Task: estimate the PET-OMAD-S (machine-learned potential) result for SnPbTl2Te4 (C2/m, monoclinic).
Answer: G_VRH 10.49 GPa and E_VRH 28.77 GPa